formula & space group & system & method & remark & result \\
\hline
anatase TiO2 & I41/amd & Fe on Ti's site, charge +2, spin 2, about Cs symmetry, nucleus: Fe with 6 O at 1.78 to 1.90 Å, part of the defect and with the most spin & HSE & a lower, rearranged state exists & ∫(ρ↑ − ρ↓) dV over the atom's Voronoi cell 2.713 electrons; local s-channel spin population (PAW-sphere projection) 0.011 electrons; integrated p spin density inside the atomic PAW sphere 0.021 electrons; N$_d$↑ − N$_d$↓ in the atom's PAW sphere 2.657 electrons \\
gaseous GeMe3(O2CH)⁻ & - & doublet, in loosely held pieces, anion of: (formato)trimethylgermane & ωB97X-D3(BJ) & the ion is at best metastable & distance between the closest pair of germanium and carbon atoms 1.958 Å; distance between the closest pair of germanium and oxygen atoms 3.355 Å \\
Ge(100)-(2×1), with one OH and one H on each dimer, and every OH on the same side of the row & - & band of the twist of CH2 bonded to C and N (mixed with the wag of CH2 bonded to C and N; the higher in wavenumber of 2 such; one mode per cell) at the reacting site after the step O-H* + Hf(NEtMe)4 → O-Hf(NEtMe)3* + HNEtMe, 1.3 nm² cell & GGA-PBEsol & not checked against measurements; the product may have lower forms & integrated IR absorption intensity per cell, polarised along the surface normal 6.8 km/mol \\
anatase-phase TiO$_2$ with 2 La substituted for Ti and 2 H inserted interstitially in a cell of 8 formula units & - & lowest-energy configuration found, relaxed to zero stress, space group P$\bar{1}$, parent anatase axes with a ≤ b, single domain at 0 K and constant strain & r2SCAN+rVV10 with PBEsol's Born charges and ε∞ & this method missed its lab check; the anatase cell is partly reconstructed & lowest principal static dielectric constant 16.2; middle eigenvalue of the static dielectric tensor 24.7; static dielectric constant κ along the highest-permittivity principal axis 27.9 \\
α-MoO$_3$ & - & point defect K$_{\mathrm{i}}$ & DD-RSH-CAM & this charge state isn't settled & K–O nearest-neighbour bond length for charge -1 2.20 Å \\
one Cd atom on free-standing pristine graphene & - & at the transition state for passing through & r2SCAN+rVV10 & - & out-of-plane distance from the centre plane of the sheet 0.18 Å; net atomic charge of Cd from Bader analysis 0.94 e; Hirshfeld atomic spin moment, Cd 0.04 μB; net spin magnetization 0 μB; shortest Cd–C distance d$_{min}$ 2.02 Å; sheet deformation energy 13.79 eV \\
Sb on S's site in free-standing monolayer 2H-WS2 & - & - & HSE & a lower bound, as the guest's own compounds aren't counted; not checked against measurements & neutral defect formation energy under W-rich conditions, with μ_Sb referenced to solid Sb 1.51 eV; neutral defect formation energy under S-rich conditions, with μ_Sb referenced to solid Sb 2.88 eV \\
3C-SiC & F-43m & interstitial Li, charge +1, no free-carrier scattering, 1e20 defects/cm³ & PBEsol (partly with r2SCAN force constants) + T-matrix and Boltzmann transport & the same calculation in r2SCAN missed its lab check on dopants that give free carriers; the defect's scattering is probably a little low; may not be converged in the phonon mesh & lattice thermal conductivity κ$_L$ at 200 K 640 W/(m·K); lattice thermal conductivity κ$_L$ at 400 K 261 W/(m·K); lattice thermal conductivity κ$_L$ at 600 K 166 W/(m·K) \\
Si(100)-2×1 passivated with one OH/H pair per dimer, OH aligned along one side of the row, after OH-to-F exchange at 2.5 nm⁻² & - & recoil ejection of F from the surface, T = 0 K, cell area A = 1.18 nm², outward recoil ⊥ surface, F bound to 1 surface Si, height −0.60 Å relative to the topmost atom & r2SCAN molecular dynamics & this method missed its lab check on differences between elements' cohesive energies; from the kinematics of one elastic head-on hit from behind, so not a sputtering threshold & minimum He ion energy needed to transfer the threshold recoil energy 11.7 eV; minimum Ne ion energy needed to transfer the threshold recoil energy 6.70 eV; minimum Ar ion energy needed to transfer the threshold recoil energy 7.67 eV; minimum Kr ion energy needed to transfer the threshold recoil energy 11.1 eV; minimum Xe ion energy needed to transfer the threshold recoil energy 15.2 eV; minimum incident electron energy to transfer the threshold recoil energy 55.0 keV \\
V_O in a-Ga-Zn-O (Ga:Zn = 1:1) & - & independent structural model 4 with 162 atoms & DD-PBE0 + transition-state theory with r2SCAN prefactors & a learned potential made the glass; not checked against measurements; corrected for the glass's own relaxation & activation energy of the defect's diffusivity at charge +2, 100 to 400 °C 1.91 eV; log10 of the diffusion pre-exponential factor D$_0$ in cm²/s, charge state +2, 100 to 400 °C -1.5 \\
clean Ru(0001) & - & reaction RuCp2 → C10H9Ru* + H* (dissociative adsorption), cell cross-section 1.01 nm² parallel to the surface & RPBE//r2SCAN+rVV10 & r2SCAN+rVV10 missed its lab check on barriers & energy barrier measured from the adsorbed state 0.17 eV; ΔE$_{TS}$ with reactants at infinite separation as reference 0.82 eV; reverse barrier 0.76 eV; overall activation energy, largest rise from any state to a later one 0.82 eV \\
Cl⁻ production by DEA to gas-phase YCl$_3$(AsH$_3$) with YCl$_2$(AsH$_3$) as the neutral fragment & - & - & PBE0-D3(BJ)//ωB97X-D3(BJ) & not checked against measurements & minimum energy thermochemically required for the reaction at 0 K 2.11 eV \\